Calculated properties

TaWV2S8 in Pmm2, Al substituting for V (site 1 of 2), 1 in 4
functional: LDA
remark: doubtful: it includes the strain energy of another functional's geometry
substitutional energy: 2.02 eV

cubic BAs in F-43m, P_B, site fraction 1/27
functional: PBEsol
remark: doubtful
substitutional energy: 3.03 eV

Sr4BiSbO in Cmcm
functional: MS-PBEl
effective mass of electrons: 0.22 m_0

(110) YSc4 surface in I4/m, 10.4 Å thick
functional: TM
vacuum work function: 3.13 eV

Mg3Y2Au2 in Cmmm
functional: LDA
density of electronic states g(E) within roughly 0.4 eV on either side of the Fermi level: 0.571 states/eV per atom

YSI in Pmmn, free-standing 2D crystal, 2 ML
functional: HISS
conduction band minimum below the vacuum level: 3.51 eV

Ti2MoAl5 in P4/mmm, neutral Mo vacancy, 32-atom cell
functional: r2SCAN
density of electronic states g(E) within roughly 0.4 eV on either side of the Fermi level: 0.574 states/eV per atom

CaMgIn in Pnma
functional: r2SCAN
density of electronic states g(E) within roughly 0.4 eV on either side of the Fermi level: 0.566 states/eV per atom

Pt2Au in I4/mmm, (110) surface, 4.0 Å film
functional: PBEsol
vacuum work function: 5.75 eV

NbW3SSe7 in Pm, V_W^{×} (site 3 of 3), calculated in a cell of 24 atoms
functional: HSE06
density of electronic states g(E) within roughly 0.4 eV on either side of the Fermi level: 0.255 states/eV per atom

Li2RuBr6 in R-3
functional: LDA
magnetization M: 0.22 μB per atom

(100) Ir3Co surface in Imm2, 6.7 Å thick
functional: BEEF-vdW
vacuum work function: 5.02 eV

ordered NbAs0.5P0.5 in Imm2
functional: PET-OMat-S (machine-learned potential)
Voigt–Reuss–Hill shear modulus: 94.41 GPa
modulus of elasticity (Hill average): 239.4 GPa
ν_VRH: 0.268
longitudinal sound velocity vl (polycrystalline): 6.470 km/s
aggregate shear-wave velocity VS: 3.642 km/s
Debye temperature (elastic): 469.0 K

WMoCuAl9 in P312, Cu_Al^{×} (site 1 of 4), calculated in a cell of 36 atoms
functional: r2SCAN
density of electronic states g(E) within roughly 0.4 eV on either side of the Fermi level: 0.472 states/eV per atom

(100) Sc5In2Al surface in I4/mmm, 6.7 Å thick
functional: r2SCAN+D3(BJ)-ATM
vacuum work function: 3.46 eV

(100) La2Al2Ge surface in Cmcm, 6.1 Å thick
functional: r2SCAN
remark: doubtful: the cells may differ in a second way, such as a distortion that only some of them made, so their differences needn't come from the stated change
density of electronic states g(E) within roughly 0.2 eV on either side of the Fermi level: 0.602 states/eV per atom